DFT results

With rev-vdW-DF2, we obtain for a two-dimensional (2D) nanosheet of orthorhombic GeS [No. 62] (1 monolayer) a mean nearest-neighbour (NN) spacing of 2.415 angstrom, a thickness d from the bottommost to the topmost atom of 2.578 angstrom, an a-axis lattice constant of 3.675 angstrom and a unit-cell edge length b of 4.323 angstrom.

Calculations on a sheet of C [Fmmm] (5 layers) with r2SCAN+rVV10 yield a mean nearest-neighbour (NN) spacing of 1.417 angstrom, a thickness d from the bottommost to the topmost atom of 13.49 angstrom and a mean spacing of neighbouring layers of 3.373 angstrom.

With PBEsol, we obtain for the (10-11) surface of BaCd2Sb2 [P-3m1] (3.7 Å film) a mean nearest-neighbour (NN) spacing of 2.918 angstrom, a slab thickness d between the centres of the outermost atoms of 1.077 angstrom and a minimum nearest-neighbour distance of 2.799 angstrom.

Calculations on the orthorhombic GaInP2 (100) surface [No. 31] (slab thickness = 8.0 Å) with PBEsol yield a mean nearest-neighbour (NN) spacing of 2.383 angstrom, a slab thickness d between the centres of the outermost atoms of 6.628 angstrom and a minimum nearest-neighbour distance of 2.320 angstrom.

Calculations on a sheet of Sb4Se3Te3 [C2/m] (2 layers) with PBE+D3(BJ) yield a mean nearest-neighbour (NN) spacing of 2.889 angstrom, a thickness d from the bottommost to the topmost atom of 16.98 angstrom and a mean spacing of neighbouring layers of 9.730 angstrom.

With PBE, we obtain for the (110) surface of GeSiO4 [C2221] (5.1 Å film) a mean nearest-neighbour (NN) spacing of 1.669 angstrom, a slab thickness d between the centres of the outermost atoms of 2.393 angstrom and a minimum nearest-neighbour distance of 1.634 angstrom.

With PBEsol, we obtain for the monoclinic MgCaC2N4 (010) surface [No. 12] (slab thickness = 3.4 Å) a mean nearest-neighbour (NN) spacing of 1.462 angstrom, a slab thickness d between the centres of the outermost atoms of 2.047 angstrom and a minimum nearest-neighbour distance of 1.230 angstrom.

Calculations on a sheet of 2H-TaS2 [P63/mmc] (1 layer) with PBE+D3(BJ) yield a mean nearest-neighbour (NN) spacing of 2.472 angstrom, a thickness d from the bottommost to the topmost atom of 3.135 angstrom and an a-axis lattice constant of 3.312 angstrom.

Calculations on the trigonal Ca2BaS3 (11-20) surface [No. 164] (slab thickness = 4.1 Å) with PBEsol yield a mean nearest-neighbour (NN) spacing of 2.693 angstrom, a slab thickness d between the centres of the outermost atoms of 2.333 angstrom and a minimum nearest-neighbour distance of 2.646 angstrom.

Calculations on a sheet of Pb4Se3S with PBEsol yield a mean nearest-neighbour (NN) spacing of 2.765 angstrom, a thickness d from the bottommost to the topmost atom of 2.857 angstrom, an a-axis lattice constant of 6.071 angstrom, an average distance from Se to its 5 nearest neighbors of 2.988 angstrom and an average distance from S to its 5 nearest neighbors of 2.962 angstrom.

With r2SCAN, we obtain for the triclinic La3SiI5 (001) surface [No. 2] (slab thickness = 9.1 Å) a mean nearest-neighbour (NN) spacing of 3.003 angstrom, a slab thickness d between the centres of the outermost atoms of 8.713 angstrom and a minimum nearest-neighbour distance of 2.184 angstrom.

Calculations on the trigonal Al3Cu2 (0001) surface [No. 164] (slab thickness = 10.0 Å) with PBEsol yield a mean nearest-neighbour (NN) spacing of 2.477 angstrom, a slab thickness d between the centres of the outermost atoms of 8.456 angstrom and a minimum nearest-neighbour distance of 2.457 angstrom.